Simulation summary

Calculations on a (010)-oriented orthorhombic LiCaN surface in Pnma (5.4 Å film) with r2SCAN yield a mean distance to the nearest neighbour of 2.088 Å, a distance between the film's outermost nuclei of 3.689 Å and a shortest distance between two atoms of 1.902 Å.

With GFN1-xTB (tight binding), we obtain for Ge3Si5 in Pm a calculated gap between filled and empty levels of 0.132 eV.

With revPBE, we obtain for a (111)-oriented cubic manganese surface in Fm-3m (18.2 Å film) (remark: doubtful) a density of states within about 0.2 eV of the Fermi level of 1.357 states/eV per atom.

Calculations on chlorine substituting for sulfur (Cl(S)) in rhombohedral manganese sulfide in R-3m (1 in 14) with PBEsol yield a substitution energy of 0.29 eV.